Computed values

D019 WIr3 [P63/mmc], (10-11) surface, 12.9 Å film by r²SCAN => vacuum work function 4.88 eV
VMoSi4 [Cmme] by PET-OMat-S (machine-learned potential) => Hill shear modulus 139.5 GPa, Young's modulus (Voigt–Reuss–Hill average) 335.1 GPa, highest Γ-point phonon frequency of the simulation cell 414.1 cm-1, νH 0.201, longitudinal sound speed in the polycrystalline material 8.297 km/s, transverse elastic wave velocity in the polycrystal 5.076 km/s
BaFeO6I [P312], neutral O vacancy, periodic cell with 27 atoms by r²SCAN (remark: not the ground state) => net magnetic moment of the simulation cell (spin only) 15 Bohr magnetons, maximum site-projected spin moment 4.012 Bohr magnetons
Ga3AlP4 [P3m1], neutral Ga vacancy (site 6 of 6), 48-atom cell, from the pure elements by r2SCAN+D3(BJ) => formation energy E_f 4.96 eV